Calculated properties

We ran rev-vdW-DF2 on the CH₃CH₂CH₂CH adsorbate on the Si termination of HfSi(210) (axis convention b < c < a) and found that its nearest surface Si distance from adsorbate C is 1.91 Å, its nearest surface Hf distance from adsorbate C is 2.33 Å, its nearest surface Hf distance from adsorbate H is 2.13 Å, its longest intra-adsorbate C-C bond length is 1.53 Å and its C–H bond length in the adsorbate is 1.15 Å.
When c-CH₂CH₂CH₂CH₂CH₂ on NiAl(110) with mixed Al/Ni termination is calculated with rev-vdW-DF2, the ΔE_ZPE,ads is -0.01 eV, the Bader charge on the adsorbate (net) is -0.08 e, the Δφ on adsorption at 0.94 nm² per adsorbate is -0.24 eV and the highest harmonic vibrational frequency of the adsorbate is 2990 cm-1.
We ran r2SCAN meta-GGA on oxygen vacancy (V_O) close to the interface between amorphous ZrO₂ and amorphous Al₂O₃ (0.9 Å into the amorphous Al2O3 from interface 1, at a site bonded to 2 Al + 1 Zr) (remark: one site in one model; includes a wider rearrangement of the stack; not converged with the cell's size; a lower structure may be missing; the same calculation in HSE06 missed its lab check) and found that its Fermi level above the amorphous ZrO₂ VBM at which charge states +2 and 0 have equal formation energy is 3.29 eV.
When the gas-phase dissociation CH2FCHF2 → CHF2 + CH2F (parent molecule: 1,1,2-trifluoroethane) is calculated with CCSD(T)//ωB97X-D3(BJ) (remark: not checked against measurements), the D_0 is 4.01 eV.
When an O atom (bonded to H and C, and to Si of the surface) of intact adsorbed iPrOH on unpassivated silicon (100) in the p(2×2) tilted-dimer structure (coverage 0.85 per nm²) is calculated with r²SCAN ΔSCF on r²SCAN+rVV10 geometries (remark: not checked against measurements), the core-level O 1s binding-energy shift (relative to O bonded to H and C in gaseous iPrOH) is 1.24 eV, the initial-state part of the O 1s shift (relative to O bonded to H and C in gaseous iPrOH) is 3.87 eV and the final-state (screening) part of the O 1s shift (relative to O bonded to H and C in gaseous iPrOH) is -2.63 eV.
We ran ωB97M-V//ωB97X-D3(BJ) on the gas-phase dissociative electron attachment e⁻ + TiMeCl → TiMe + Cl⁻ (remark: not checked against measurements) and found that its thermochemical onset at 0 K is 1.39 eV.
When monoclinic (P21/c) Hf0.5Zr0.5O2 with Ce on 6.25% of the cation sites (clamped to the polar phase's (001) plane at -1% biaxial strain, in its own lowest orientation, one quasi-random Hf15Zr15Ce2O64 cell) is calculated with r²SCAN+rVV10, the mean Bader charge on Ce atoms is 2.41 e, the mean Bader charge on Hf atoms is 2.72 e, the mean Bader charge on Zr atoms is 2.68 e and the mean Bader charge on O atoms is -1.34 e.
When the I-transfer step from adsorbed AlH₂I to the Mo(110) surface, AlH₂I* → AlH₂* + I* is calculated with harmonic transition-state theory on optB88-vdW//rev-vdW-DF2 (remark: the same calculation in rev-vdW-DF2 missed its lab check on barriers; a bond is so stretched that an adsorbate may be little more than its pieces), the log10 kf(200 °C) in s⁻¹ is 11.8, the log10 kf(300 °C) in s⁻¹ is 11.9 and the log10 kf(400 °C) in s⁻¹ is 11.9.
When one CH4 molecule in glassy Si₄O₅N₂ (at one cell's bottleneck, in a ring of 9 Si, 2 N and 7 O atoms, centred 1.94 Å from the nearest atom of the undisturbed glass, closest contact H to N 2.05 Å, at the transition state) is calculated with r²SCAN+rVV10 (remark: a learned potential made the glass), the harmonic vibrational frequency of the guest's highest mode with the glass atoms frozen is 3290 cm-1, the 2nd highest harmonic vibrational wavenumber of the guest in the rigid glass is 3210 cm-1, the harmonic vibrational frequency of the guest's 3rd highest mode with the glass atoms frozen is 3190 cm-1, the 4th highest harmonic eigenfrequency of the guest with the glass immobilised is 3070 cm-1, the 5th highest harmonic eigenfrequency of the guest with the glass immobilised is 1600 cm-1 and the 6th highest harmonic eigenfrequency of the guest with the glass immobilised is 1570 cm-1.
When Rh substituting for Zn in IGZO (R3m) is calculated with DD-RSH-CAM (remark: a further charge may be stable), the highest thermodynamically stable charge state is 3 e and the lowest charge state that is stable is 0.00 e.
We ran rev-vdW-DF2 on an ordered monolayer of the alkyne C20H38 (R-C≡CH → RCC* + ½ H2, R = octadecyl) on bare (110)-oriented tungsten surface (3.54 molecules per nm², 1 per cell) (remark: this kind of calculation missed its lab check) and found that its monolayer thickness (top atom of the uncoated surface to top atom of the molecules, excluding H) is 16.6 Å.
We ran detailed balance with unit sticking on rev-vdW-DF2 on CH3 adsorbed on Ru(10-15) (remark: this method missed its lab check on binding energies) and found that its desorption rate constant at 200 °C, log10(k/s⁻¹) is -10.9, its desorption rate constant at 300 °C, log10(k/s⁻¹) is -6.2 and its desorption rate constant at 400 °C, log10(k/s⁻¹) is -3.0.
We ran rev-vdW-DF2 on HCOO on Ir(211) and found that its nearest surface Ir distance from adsorbate O is 2.06 Å, its O–C bond length in the adsorbate is 1.27 Å and its C–H bond length in the adsorbate is 1.10 Å.
We ran HSE06 hybrid DFT on H_i point defect near the interface of a-HfO₂ on a-Al₂O₃ (4.6 Å into the amorphous Al2O3 from interface 2, bonded to 1 O at charge +1, bonded to 2 Al at charge -1) (remark: one site in one model) and found that its total spin moment in charge state +1 is 0.00 μ_B, its shortest bond length of the H atom, to O, charge state +1 is 1.023 Å and its IAO partial charge on H (charge state +1) is 0.38 e.
When O trapped at a vacancy of Co in CoSi (P213) is calculated with PBEsol on rescaled r²SCAN geometries (remark: not checked against measurements), the log10 of the vacancy-to-host-atom ratio at which half of the oxygen is trapped at 100 °C is -24.3, the log10 of the vacancy-to-host-atom ratio at which half of the oxygen is trapped at 400 °C is -13.7 and the log10 of the vacancy-to-host-atom ratio at which half of the oxygen is trapped at 800 °C is -8.8.
When HF₂⁻-induced Si–O scission of SiF₃-OSi(NH₂)₃ (SiON cluster model) in water (3 further explicit waters, etchant at 1 mol/L, associative path) is calculated with LC-ωPBE-D3(BJ)/SMD//B3LYP-D4 (remark: this method missed its lab check), the relative Gibbs energy of TS4 (Si-O bond breaking, 25 °C, separated reactants set to zero) is -16.7 kJ/mol, the free energy ΔG of the fourth reaction intermediate referenced to infinitely separated reactants (adduct, 25 °C) is -37.9 kJ/mol, the Gibbs energy of the fifth transition state relative to the separated reactants (Si-F forms, 25 °C) is -21.5 kJ/mol, the ΔG(INT5, adduct) at 25 °C relative to separated reactants is -67.1 kJ/mol, the Gibbs energy of the sixth transition state relative to the separated reactants (4 H transfers, 25 °C) is -17.6 kJ/mol and the ΔG(INT6) vs. separated reactants (adduct, 25 °C) is -34.6 kJ/mol.